formula, case, method, remark, result
amorphous Al2O3 with 7.2 OH per nm², "reaction O-H* + WF6 → O-WF5* + HF at a full inhibitor layer of acetic acid (bound by AcOH + OH* → C2H3O2* + H2O; 5.4 per nm²), less one molecule per cell,, 1.11 nm² cell", r2SCAN+rVV10, one patch of a glass that a learned potential made; the reference layer relaxed to a lower form; the slab has a lower form, reacting H-F distance at the transition state 1.05 Å; reacting W-O distance at the transition state 2.21 Å; reacting O-H distance at the transition state 1.34 Å; reacting W-F distance at the transition state 2.38 Å
amorphous Si3N4 with 4.3 NH2 and 4.3 NH per nm², "reaction N-H* + MoF6 → N-MoF5* + HF at a full inhibitor layer of acetic acid (bound by AcOH + NH2* → C2H3O2* + NH3; 4.3 per nm²), 1.16 nm² cell", r2SCAN+rVV10, one patch of a glass that a learned potential made; the slab has a lower form, reacting H-F distance at the transition state 1.10 Å; reacting Mo-N distance at the transition state 2.02 Å; reacting N-H distance at the transition state 1.33 Å; reacting Mo-F distance at the transition state 2.28 Å